Ag2Al2SeS3 [C2] | r2SCANh | formation energy per atom: -0.91 eV per atom
monoclinic PrZnAl (31-2) surface [C2/m] | DFT (r2SCAN) | specific surface energy: 1.06 J/m2
tetragonal Ag16PbMg7Ge8O32 [I-4] | DFT (r2SCAN) | formation energy per atom: -1.42 eV per atom
orthorhombic GdCu5Al7 [Imm2] | DFT (r2SCAN) | average formation energy E_f for a vacancy set: 1.05 eV
orthorhombic HfCoGe2 [Pbam] | DFT-PBEsol | cell volume per atom: 14.7 Å³ per atom
rhombohedral Hf4C3N (01-18) surface [R-3m], slab: large | RPBE | ΔE_H (RPBE): -0.18 eV
HfW2O8 [C2/c], gap: HSE06, wavelength: 589, thickness: 500 | r2SCAN with independent particles and HSE06's gap, at 589 nm | refractive index at 589 nm (for photon energies below the direct gap): 2.12 | optical birefringence at λ = 589 nm (provided ħω is below the direct bandgap): 0.142
monoclinic Ag17In9 [Cm], compare: mixture | RPBE against the same mixture relaxed again | RPBE energy relative to the mixture of competing phases: 4 meV atom⁻¹
monoclinic La2MgGeO6 [P2_1/c] | hybrid DFT (HSE06) | theoretical bandgap energy: 5.92 eV
Ta2MnAl3 [P63/mmc] | r2SCAN+rVV10 | compression modulus: 164 GPa
triclinic Ge3Si13 (021) surface [P1] | DFT (r2SCAN) (remark: may be polar) | specific surface energy: 1.57 J/m2
tetragonal MgZnS2 [P-4m2] | the study of doping limits (r2SCAN, against HSE06's band edges) | E_C − E_F at the n-type doping limit: 0.023 eV | p-type doping limit above the VBM: 0.19 eV